Computed values

Sr2LuWO6 (C2/m), +2.25% shear strain between [100] and [010] by PBEsol (remark: without LO-TO splitting) => highest Γ-point phonon frequency 799 1/cm
In4S4TeSe (C2/m) by r2SCAN (remark: without LO-TO splitting) => highest Γ-point phonon frequency 314 1/cm